We ran r²SCAN on D024 Pd3Zr(0001) surface (remark: on the first side of (0001), with the saddle 0.66 eV below the gas) and found that its barrier to splitting gaseous H2S in r2SCAN is 0.00 eV.